First-principles data

When CdSiP2 (I-42d, tetragonal) is calculated with full matrix elements in PBEsol, on HSE06's bands, the full-matrix-element electron mobility is 550 cm²/(V s) and the μp (full-matrix-element calculation) is 340 cm²/(V s). When WScMgNaO6 (P2_1, monoclinic) is calculated with r2SCAN, the total magnetic moment per atom is 0.00 μ_B/atom. When antiperovskite Lu3AlC (Pm-3m) is calculated with r2SCAN, quasi-harmonic to first order, the r2SCAN-calculated average linear thermal expansivity at T = 300 K is 7.37 ×10⁻⁶ K⁻¹, the average linear thermal expansion coefficient from 300 to 1000 K calculated with r2SCAN is 8.0 ×10⁻⁶ K⁻¹, the mode-averaged Grüneisen parameter at 300 K calculated with the r²SCAN functional is 1.16 and the αV BT (300 K, r²SCAN) is 2.06 MPa/K. When TaMnO4 (P-1, triclinic) is calculated with r2SCAN+U, the atomic volume is 11.1 Å³ per atom.